DFT results

crystal & symmetry & case & method & remark & result \\
\hline
tetragonal scandium bismuth selenide ScBiSe & P4/nmm, #129 & neutral interstitial O (O_i), periodic cell with 24 atoms & MS-PBEl & - & DOS within ~0.4 eV of E_F 0.380 states/eV per atom \\
monoclinic pentavanadium octasulfide (V5S8) & C2/m, #12 & Ga atom occupying a S lattice site (Ga_S) (site 2 of 3), 3.12% Ga doping & DFT (r2SCAN) & doubtful & DOS within ~0.4 eV of E_F 0.509 states/eV per atom; DOS spin polarization near E_F 23.39 %; net magnetic moment of the simulation cell (spin only) 13.24 μ_B; maximum local spin moment 1.798 μ_B \\
trigonal zirconium gallium carbide Zr10Ga6C & P-31m, #162 & - & DFT (PBEsol) & - & DOS within ~0.4 eV of E_F 0.850 states/eV per atom; arithmetic mean of the Voigt and Reuss shear moduli 64.18 GPa; E_VRH 163.3 GPa; stiffness matrix element C11 229.5 GPa; stiffness matrix element C12 95.65 GPa; stiffness matrix element C13 74.28 GPa \\
orthorhombic calcium silver silicide Ca2AgSi3 & Fmmm, #69 & Pd atom occupying an Ag lattice site (Pd_Ag), 1/4 substitution & hybrid DFT (HSE06) & - & DOS within ~0.4 eV of E_F 0.171 states/eV per atom \\
trigonal titanium niobium gallium carbide TiNbGaC & P-3m1, #164 & neutral Nb-on-Ga antisite (Nb_Ga), periodic cell with 32 atoms & OFR2 & - & DOS within ~0.4 eV of E_F 0.453 states/eV per atom \\
cubic intermetallic PuCo2 & Fd-3m, #227 & - & DFT (r2SCAN) & - & DOS within ~0.4 eV of E_F 2.144 states/eV per atom; DOS spin polarization near E_F 35.66 %; maximum local spin moment 4.460 μ_B \\
cubic calcium cobalt vanadium oxide CaCo3V4O12 & Im-3, #204 & - & AM05 & - & DOS within ~0.4 eV of E_F 0.929 states/eV per atom; DOS spin polarization near E_F -35.72 %; maximum local spin moment 1.605 μ_B \\
L12 Co3V & - & - & r2SCAN+SOC & - & DOS within ~0.4 eV of E_F 0.791 states/eV per atom \\
tetragonal intermetallic Ba2CaMg3 & P4/mmm, #123 & La atom occupying a Ca lattice site (La_Ca), 1/4 substitution & hybrid DFT (HSE06) & - & DOS within ~0.4 eV of E_F 0.788 states/eV per atom \\
orthorhombic intermetallic YRh2Bi2 & Pmmn, #59 & - & r2SCAN+SOC & - & DOS within ~0.4 eV of E_F 0.559 states/eV per atom \\
Ta2NiSi2 & C2/m & - & DFT (LDA) & - & DOS within ~0.4 eV of E_F 0.293 states/eV per atom \\
Ti8Al7Ge & Immm & close pair & r2SCAN+SOC & - & DOS within ~0.4 eV of E_F 0.741 states/eV per atom \\
monoclinic ordered In1.5Al0.5NP & Cm, #8 & - & DFT (r2SCAN) & - & DOS within ~0.4 eV of E_F 0.062 states/eV per atom \\
trigonal titanium indium sulfide Ti3InS6 & P-3m1, #164 & - & DFT (LDA) & - & DOS within ~0.4 eV of E_F 0.410 states/eV per atom \\
SrMg4AgZn2 & R-3m & - & r2SCAN-L & - & DOS within ~0.4 eV of E_F 0.428 states/eV per atom \\
orthorhombic ordered Hf4In0.5Ga0.5C2Te & Imm2, #44 & - & DFT (r2SCAN) & - & DOS within ~0.4 eV of E_F 0.239 states/eV per atom; mixing enthalpy with respect to P-6m2 Hf4GaC2Te and P-6m2 Hf4InC2Te 6.510 meV atom⁻¹ \\
orthorhombic copper gallium germanide Cu4GaGe & Imma, #74 & Pt atom occupying a Cu lattice site (Pt_Cu) (next to 7 Cu, 4 Ga and 1 Ge), 12.5% Pt doping & DFT (r2SCAN) & doubtful: the cells may differ in a second way, such as a distortion that only some of them made, so their differences needn't come from the stated change & DOS within ~0.4 eV of E_F 0.241 states/eV per atom \\
cubic iron cobalt germanide Fe2CoGe & F-43m, #216 & Cu atom occupying a Co lattice site (Cu_Co), 12.5% Cu doping & DFT (r2SCAN) & - & DOS within ~0.4 eV of E_F 0.518 states/eV per atom; DOS spin polarization near E_F -18.23 %; net magnetic moment of the simulation cell (spin only) 44.26 μ_B; maximum local spin moment 2.818 μ_B \\
rhombohedral intermetallic Hf3Rh4In & R-3m, #166 & - & rev-vdW-DF2 & - & DOS within ~0.4 eV of E_F 0.710 states/eV per atom \\
tetragonal intermetallic YbRhIn5 & P4/mmm, #123 & - & r2SCAN+SOC & doubtful & DOS within ~0.4 eV of E_F 1.394 states/eV per atom \\
U2Cu2As3O & P4/nmm & La substituting for U (12-fold site), 25% La & DFT (r2SCAN) & - & DOS within ~0.4 eV of E_F 0.479 states/eV per atom; DOS spin polarization near E_F 74.89 %; net magnetic moment of the simulation cell (spin only) 6.25 μ_B; maximum local spin moment 2.127 μ_B \\
tetragonal iron palladium boride Fe2PdB2 & P4/mbm, #127 & - & WC & - & DOS within ~0.4 eV of E_F 0.716 states/eV per atom; DOS spin polarization near E_F -29.50 %; maximum local spin moment 1.998 μ_B \\
cubic intermetallic Fe4PtPd & F-43m, #216 & Au atom occupying a Fe lattice site (Au_Fe), 6.25% Au doping & DFT (r2SCAN) & - & DOS within ~0.4 eV of E_F 0.499 states/eV per atom; DOS spin polarization near E_F -48.56 %; net magnetic moment of the simulation cell (spin only) 45.01 μ_B; maximum local spin moment 2.991 μ_B \\
triclinic WSe6ICl6 & P-1, #2 & neutral Cl-on-Se antisite (Cl_Se) (site 3 of 3), periodic cell with 28 atoms & HSE06+D3(BJ) & doubtful: the run may have ended in a false, metastable or unconverged electronic or spin state & DOS within ~0.4 eV of E_F 0.376 states/eV per atom \\
tetragonal intermetallic HfCoAl2 & P4/mmm, #123 & neutral missing Co atom (V_Co), periodic cell with 32 atoms & DFT (r2SCAN) & doubtful & DOS within ~0.4 eV of E_F 0.522 states/eV per atom; DOS spin polarization near E_F -15.12 %; net magnetic moment of the simulation cell (spin only) 4.128 μ_B; maximum local spin moment 0.911 μ_B \\
tetragonal zirconium monosulfide (ZrS) & P4/nmm, #129 & Ag atom occupying a Zr lattice site (Ag_Zr), 1/16 substitution & hybrid DFT (HSE06) & - & DOS within ~0.4 eV of E_F 0.437 states/eV per atom \\
tetragonal intermetallic Y3VPd12 & P4/mmm, #123 & neutral Y-on-Pd antisite (Y_Pd) (site 2 of 5), periodic cell with 32 atoms & r2SCAN+rVV10 & - & DOS within ~0.4 eV of E_F 0.416 states/eV per atom; DOS spin polarization near E_F 27.30 %; net magnetic moment of the simulation cell (spin only) 4.268 μ_B; maximum local spin moment 2.124 μ_B \\
Hf3NbS8 & P-3m1 & - & SOGGA & - & DOS within ~0.4 eV of E_F 0.233 states/eV per atom \\
monoclinic rubidium arsenide Rb3As2 & C2/c, #15 & neutral missing Rb atom (V_Rb) (14-fold site), periodic cell with 30 atoms & hybrid DFT (HSE06) & - & DOS within ~0.4 eV of E_F 0.799 states/eV per atom \\
tetragonal ordered BaIn3.5Al0.5 & P-4m2, #115 & - & optB88-vdW & - & DOS within ~0.4 eV of E_F 0.316 states/eV per atom \\
hexagonal intermetallic TiNbCo6 & P-6m2, #187 & - & AM05 & doubtful: the average over energy may be far from the value at the Fermi level itself, and can even change the other way & DOS within ~0.4 eV of E_F 1.398 states/eV per atom \\
monoclinic intermetallic RhPt2Al4 & C2/m, #12 & - & DFT (r2SCAN) & - & DOS within ~0.4 eV of E_F 0.159 states/eV per atom \\